NbHf3CN3 (space group Pmmm) | DFT-LDA | density of states N(E) averaged over approximately E_F ± 0.2 eV 0.292 states/eV per atom
RbSrIrH6 (space group F-43m), on the lattice of CsSrIrH6 | r²SCAN (remark: without LO-TO splitting) | top zone-centre optical mode 2002 1/cm
TaMo2W (space group P4/mmm) | GGA-PBEsol | elastic-constant Debye temperature T_D 387.2 K
ordered Hf0.5Ti0.5TaGe (space group P4mm) | HISS | calculated VBM–CBM gap 0.00 eV